1. reaction Mo((CH3)3CN)2(N(CH3)2)2* → Mo((CH3)3CN)2(CH3NCH2)(N(CH3)2)* + H* on Si-terminated Mo5Si3(110): r2SCAN+rVV10//rev-vdW-DF2 (remark: this method puts whole depositions too far uphill) reaction energy with each species adsorbed separately 0.00 eV